Calculated properties

We ran r²SCAN on a neutral Ru vacancy in RuAgO4 [C2/c] (24-atom cell, from the pure elements) (remark: doubtful: it includes the strain energy of another functional's geometry) and found that its E$_f$ is 10.27 eV.

We ran vdW-DF-C09 on a neutral Ge-on-Se antisite (3-fold site) in Pd4GeSe8 [I-4m2] (26-atom cell) and found that its electronic density of states near the Fermi level (within about 0.4 eV) is 0.471 states/eV per atom.